rock salt lithium hydride, +2% biaxial strain in the (001) plane | AM05 | energy relative to the unstrained structure: 1.838 meV/atom | mean in-plane stress σ<sub>∥</sub> (positive = tensile): 1.742 GPa
SnSi<sub>3</sub>C<sub>2</sub>Ge<sub>2</sub> (space group Pm, #6), +3.6% shear strain between [001] and [010] | PET-MAD-S 1.6 (machine-learned potential) | energy relative to the unstrained structure: 3.952 meV/atom | shear stress: 2.195 GPa
Ga<sub>2</sub>SeS (space group P-6m2, #187), -1.5% biaxial strain in the (0001) plane | PBEsol+D3 | energy relative to the unstrained structure: 4.471 meV/atom | mean in-plane stress σ<sub>∥</sub> (positive = tensile): -2.038 GPa
Ba<sub>2</sub>VNbO<sub>6</sub> (space group P4/mmm, #123), -1.5% uniaxial strain along [001] | MACE-MPA-0 (machine-learned potential) | energy relative to the unstrained structure: 1.407 meV/atom | tension-positive uniaxial stress: -2.135 GPa